{"formula": "α-Al2O3", "sg": "R-3c", "case": "point defect Te_O, total magnetic moment 0 μB for q = +4 and 1 μB for q = +3", "xc": "DFT-r2SCAN", "remark": "it has rearranged away from the named sites; one charge is never the lowest (negative U); an unsure charge correction", "configuration coordinate displacement ΔQ for the +4/+3 transition [amu^½ Å]": 2.92, "maximum displacement of any atom between the q = +4 and q = +3 geometries [angstrom]": 0.23}
{"formula": "zinc blende GaAs", "case": "point defect Cu_Ga, total magnetic moment 1 μB for q = -1 and 0 μB for q = -2", "xc": "DFT-HSE06", "configuration coordinate displacement ΔQ for the -1/-2 transition [amu^½ Å]": 1.94, "maximum displacement of any atom between the q = -1 and q = -2 geometries [angstrom]": 0.07}
{"formula": "wurtzite AlN", "sg": "P63mc", "case": "Ta on Al's site, net spin 0 μB at charge +2 and 1 μB at charge +1", "xc": "HISS", "configuration coordinate displacement ΔQ for the +2/+1 transition [amu^½ Å]": 1.98, "maximum displacement of any atom between the q = +2 and q = +1 geometries [angstrom]": 0.12}
{"formula": "baddeleyite-type HfO2", "case": "point defect Ni_i, total magnetic moment 0 μB for q = 0 and 1 μB for q = -1", "xc": "DFT-HSE06", "remark": "one charge is never the lowest (negative U)", "configuration coordinate displacement ΔQ for the 0/-1 transition [amu^½ Å]": 2.53, "maximum displacement of any atom between the q = 0 and q = -1 geometries [angstrom]": 0.18}
{"formula": "c-Si", "case": "Pt_Si-F_i pair, total magnetization (μB): 0 for q = +1, 1 for q = 0, metastable minimum for q = +1", "xc": "DFT-HSE06", "configuration coordinate displacement ΔQ for the +1/0 transition [amu^½ Å]": 1.62, "maximum displacement of any atom between the q = +1 and q = 0 geometries [angstrom]": 0.10}
{"formula": "interstitial O near the interface of HfO2 on Si(001)", "case": "0.9 Å into the amorphous HfO2 from interface 2, the lower (001) face of Si against HfO2, bonded to 1 Hf + 1 Si at charge 0, bonded to 1 Hf + 1 Si at charge -2", "xc": "DFT-HSE06", "remark": "one site in one model; one charge is only metastable; the glass itself may hold the carrier; the defect moves or rebonds away from this site; this method missed its lab check; includes rebonding", "configuration coordinate displacement ΔQ for the 0/-2 transition [amu^½ Å]": 20.0}
{"formula": "interstitial O near the interface of Al2O3 on Ga-terminated GaAs(001)", "case": "8.1 Å into the GaAs from interface 2, the lower cation-terminated (001) face of GaAs against Al2O3, bonded to 1 As + 1 Ga at charge 0, bonded to 4 Ga at charge -2", "xc": "DFT-HSE06", "remark": "one site in one model; this method missed its lab check; includes rebonding", "configuration coordinate displacement ΔQ for the 0/-2 transition [amu^½ Å]": 13.2}
{"formula": "rutile TiO2", "sg": "P4_2/mnm", "case": "point defect Au_Ti, total magnetization (μB): 1 for q = -2, 0 for q = -3, metastable minimum for q = -2", "xc": "HISS", "remark": "depends on the cell's size; a lower state was found", "configuration coordinate displacement ΔQ for the -2/-3 transition [amu^½ Å]": 1.89, "maximum displacement of any atom between the q = -2 and q = -3 geometries [angstrom]": 0.21}
{"formula": "wurtzite GaN", "sg": "P6_3mc", "case": "F_N-Ge_Ga pair, total magnetic moment 0 μB for q = +3 and 1 μB for q = +2", "xc": "HISS", "remark": "one charge is never the lowest (negative U); the pair isn't bound at some charges", "configuration coordinate displacement ΔQ for the +3/+2 transition [amu^½ Å]": 4.10, "maximum displacement of any atom between the q = +3 and q = +2 geometries [angstrom]": 0.82}
{"formula": "CaF2", "sg": "Fm-3m", "case": "point defect O_F, total magnetic moment 1 μB for q = 0 and 0 μB for q = -1", "xc": "DFT-HSE06", "configuration coordinate displacement ΔQ for the 0/-1 transition [amu^½ Å]": 3.06, "maximum displacement of any atom between the q = 0 and q = -1 geometries [angstrom]": 0.22}
{"formula": "tetragonal TiSrO3", "case": "point defect Tc_Ti, total magnetic moment 2 μB for q = +1 and 3 μB for q = 0", "xc": "DFT-r2SCAN", "remark": "depends on the cell's size; may include a distortion of the host itself", "configuration coordinate displacement ΔQ for the +1/0 transition [amu^½ Å]": 1.32, "maximum displacement of any atom between the q = +1 and q = 0 geometries [angstrom]": 0.07}
{"formula": "near-interface arsenic vacancy in the HfO2/In-terminated InAs(001) stack", "case": "interface 1, upper (001) surface of InAs, cation-terminated, adjoining HfO2: site 8.1 Å within InAs, bonded to 4 In", "xc": "DFT-HSE06", "remark": "one site in one model; this method missed its lab check; includes rebonding", "configuration coordinate displacement ΔQ for the +3/+1 transition [amu^½ Å]": 19.4}
{"formula": "4H-SiC", "case": "Al_Si-V_C pair, hexagonal (h) C site and quasicubic (k) Si site, spin moment 0 μB (q = +1) and 1 μB (q = 0), metastable at q = +1", "xc": "DD-r2SCAN", "configuration coordinate displacement ΔQ for the +1/0 transition [amu^½ Å]": 1.32, "maximum displacement of any atom between the q = +1 and q = 0 geometries [angstrom]": 0.12}
{"formula": "beta-Si3N4", "case": "P_Si-P_Si pair, total magnetization (μB): 1 for q = +1, 0 for q = 0, metastable minimum for q = 0", "xc": "DFT-r2SCAN", "remark": "one charge is never the lowest (negative U)", "configuration coordinate displacement ΔQ for the +1/0 transition [amu^½ Å]": 2.64, "maximum displacement of any atom between the q = +1 and q = 0 geometries [angstrom]": 0.54}
{"formula": "O_i near the a-SiO2/a-InGaZnO4 interface", "case": "5.1 Å into amorphous InGaZnO4 from interface 1, bonded to 1 O at charge +2 and to 1 Ga + 1 In + 1 Zn at charge 0", "xc": "DFT-HSE06", "remark": "one site in one model; the glass itself may hold the carrier; includes a wider rearrangement of the stack; the defect moves or rebonds away from this site; not converged with the cell's size; its depth differs with its charge; this method missed its lab check; includes rebonding", "configuration coordinate displacement ΔQ for the +2/0 transition [amu^½ Å]": 31.5}
{"formula": "rutile GeO2", "sg": "P4_2/mnm", "case": "point defect V_Ge, total magnetic moment 2 μB for q = -2 and 1 μB for q = -3", "xc": "HISS", "configuration coordinate displacement ΔQ for the -2/-3 transition [amu^½ Å]": 2.38, "maximum displacement of any atom between the q = -2 and q = -3 geometries [angstrom]": 0.17}
{"formula": "O vacancy near the SiO2 interface on the polar faces of 4H-SiC (model 3)", "case": "3.8 Å from interface 1 on the amorphous SiO2 side, Si-face (0001) 4H-SiC/SiO2 interface, bonded to 2 Si atoms", "xc": "DFT-HSE06", "remark": "one site in one model; a metastable level; includes a wider rearrangement of the stack; the carrier is trapped on other atoms nearby; its rebonding leaves an atom further out short of a bond; this method missed its lab check; includes rebonding", "configuration coordinate displacement ΔQ for the +1/0 transition [amu^½ Å]": 19.7}
{"formula": "O_i near the a-ZrO2/a-Al2O3 interface", "case": "in amorphous Al2O3, 2.6 Å away from interface 2, relaxed coordination 2 × Al + 1 × O in charge state +2 and 3 × Al in charge state -2", "xc": "DFT-HSE06", "remark": "one site in one model; the defect moves or rebonds away from this site; not converged with the cell's size; its depth differs with its charge; this method missed its lab check; includes rebonding", "configuration coordinate displacement ΔQ for the 0/-2 transition [amu^½ Å]": 14.7}
{"formula": "ceria (CeO2)", "sg": "Fm-3m", "case": "Sc on Ce's site, net spin 2 μB at charge +1 and 1 μB at charge 0", "xc": "DFT-r2SCAN", "remark": "the same atoms are lower as another defect", "configuration coordinate displacement ΔQ for the +1/0 transition [amu^½ Å]": 2.88, "maximum displacement of any atom between the q = +1 and q = 0 geometries [angstrom]": 0.32}
{"formula": "bixbyite In2O3", "sg": "Ia-3", "case": "point defect Te_O, total magnetic moment 1 μB for q = +1 and 0 μB for q = 0", "xc": "DD-r2SCAN", "remark": "one charge is never the lowest (negative U)", "configuration coordinate displacement ΔQ for the +1/0 transition [amu^½ Å]": 6.20, "maximum displacement of any atom between the q = +1 and q = 0 geometries [angstrom]": 0.38}
{"formula": "rhombohedral perovskite AlLaO3", "case": "point defect V_La, total magnetic moment 5 μB for q = +2 and 4 μB for q = +1", "xc": "DD-r2SCAN", "configuration coordinate displacement ΔQ for the +2/+1 transition [amu^½ Å]": 3.23, "maximum displacement of any atom between the q = +2 and q = +1 geometries [angstrom]": 0.23}
{"formula": "A-type La2O3", "case": "point defect N_O, total magnetic moment 0 μB for q = +5 and 1 μB for q = +4", "xc": "DFT-HSE06", "remark": "an unsure charge correction", "configuration coordinate displacement ΔQ for the +5/+4 transition [amu^½ Å]": 3.76, "maximum displacement of any atom between the q = +5 and q = +4 geometries [angstrom]": 0.19}
{"formula": "cubic diamond (C)", "case": "point defect Zn_C, total magnetic moment 1 μB for q = -1 and 0 μB for q = -2", "xc": "DFT-r2SCAN", "configuration coordinate displacement ΔQ for the -1/-2 transition [amu^½ Å]": 0.58, "maximum displacement of any atom between the q = -1 and q = -2 geometries [angstrom]": 0.06}
{"formula": "beta-Ga2O3", "sg": "C2/m", "case": "substitutional vanadium on the gallium site, at the Ga site with 4 O neighbors (average distance 1.84 Å), spin moment 0 μB in the +2 charge state and 1 μB in the +1 charge state, with the +1 charge state in a metastable structure", "xc": "DD-r2SCAN", "configuration coordinate displacement ΔQ for the +2/+1 transition [amu^½ Å]": 2.05, "maximum displacement of any atom between the q = +2 and q = +1 geometries [angstrom]": 0.16}
{"formula": "rutile SnO2", "sg": "P42/mnm", "case": "S on O's site, net spin 1 μB at charge +5 and 0 μB at charge +4", "xc": "DFT-HSE06", "remark": "one charge is never the lowest (negative U); the same atoms are lower as another defect; it has rearranged away from the named sites; an unsure charge correction", "configuration coordinate displacement ΔQ for the +5/+4 transition [amu^½ Å]": 7.29, "maximum displacement of any atom between the q = +5 and q = +4 geometries [angstrom]": 0.55}
{"formula": "α-quartz SiO2", "sg": "P3221", "case": "F on O's site next to Mg on Si's site, net spin 1 μB at charge 0 and 0 μB at charge -1", "xc": "DFT-r2SCAN", "configuration coordinate displacement ΔQ for the 0/-1 transition [amu^½ Å]": 2.91, "maximum displacement of any atom between the q = 0 and q = -1 geometries [angstrom]": 0.29}
{"formula": "ordered Hf0.5Zr0.5O2", "sg": "Pc", "case": "V_O-H_i pair, at an O site coordinated by 2 Hf and 1 Zr (mean distance 2.11 Å), magnetic moment 1 μB in charge state +2 and 0 μB in charge state +1, metastable configuration in charge state +2", "xc": "HISS", "remark": "one charge is never the lowest (negative U); the pair isn't bound at some charges", "configuration coordinate displacement ΔQ for the +2/+1 transition [amu^½ Å]": 3.42, "maximum displacement of any atom between the q = +2 and q = +1 geometries [angstrom]": 0.17}
{"formula": "interstitial H near the pseudomorphic In0.5Ga0.5P/GaAs(001) interface", "case": "5.3 Å into In0.5Ga0.5P from interface 1, bonded to 1 P in charge state +1 and to 1 Ga in charge state -1", "xc": "DFT-HSE06", "remark": "one site in one model; its depth differs with its charge; this method missed its lab check; includes rebonding", "configuration coordinate displacement ΔQ for the +1/-1 transition [amu^½ Å]": 9.5}
{"formula": "wurtzite ZnO", "sg": "P6_3mc", "case": "point defect S_O, total magnetic moment 0 μB for q = +2 and 1 μB for q = +1", "xc": "DFT-HSE06", "remark": "one charge is never the lowest (negative U)", "configuration coordinate displacement ΔQ for the +2/+1 transition [amu^½ Å]": 9.93, "maximum displacement of any atom between the q = +2 and q = +1 geometries [angstrom]": 1.14}
{"formula": "diamond-cubic Ge", "sg": "Fd-3m", "case": "S on Ge's site next to a vacancy of Ge, net spin 0 μB at charge 0 and 1 μB at charge -1", "xc": "DD-r2SCAN", "remark": "the spin is unsure; depends on the cell's size", "configuration coordinate displacement ΔQ for the 0/-1 transition [amu^½ Å]": 1.84, "maximum displacement of any atom between the q = 0 and q = -1 geometries [angstrom]": 0.08}